DFT results

[RPBE//r2SCAN+rVV10] bare GaAs (110) slab subjected to +3.0% in-plane strain, neutral Si atom on Ga's site, 1.44 nm² cell (remark: r2SCAN+rVV10 missed its lab check; includes a rearrangement of the surface): segregation energy from the sixth atomic layer to the third atomic layer (negative if favourable) = -0.27 eV